formula  space group  case  functional  remark  result  experiment
In3PAsSb(100) surface  Imm2  10.9 Å thick layer  GGA-PBEsol  -  surface formation energy 0.53 J m⁻²  -
AlH3  Pnnm  neutral H vacancy (site 2 of 4), 48-atom supercell, Al-rich conditions  PET-OMat-S (machine-learned potential)  -  ΔEf 0.70 eV  -
ordered Cd0.2Mg0.8O  I-4m2  N replacing O (site 3 of 3), 20% N doping  GGA-PBEsol  -  total spin magnetic moment of the cell 1 μB; largest local spin magnetic moment μ_spin 0.655 μB  -
Cd4HgZnSe3Te3  Cm  -  Stillinger-Weber (force field)  -  Hill-averaged shear modulus GH 23.54 GPa; Young's modulus E in the Hill approximation 61.15 GPa; Γ-point frequency of the computational cell's topmost phonon branch 283.0 cm^-1; mixing energy relative to Cd5ZnSe3Te3 and Hg5ZnSe3Te3 in the Cm structure 5.072 meV per atom; ν_VRH 0.299; longitudinal wave speed cL in a polycrystal 3.639 km s⁻¹  -
TaSn2Se6  P-3m1  Bi replacing Sn, on 1 of 8 sublattice sites  rev-vdW-DF2  -  density of states N(E) averaged over approximately EF ± 0.4 eV 0.321 states/eV per atom  -
Na3HF2(001) surface  C2/m  12.7 Å thick layer  GGA-PBE  -  ionisation energy 4.65 eV  -
Pd3CuSn4(10-10) surface  P-3m1  3.6 Å thick layer  r2SCAN+D3(BJ)-ATM  doubtful  density of states N(E) averaged over approximately EF ± 0.2 eV 0.454 states/eV per atom  -
C54 TiGe2  Fddd  -  vdW-DF-cx  -  calculated energy gap 0.00 eV  band gap 0 eV (metallic, no gap)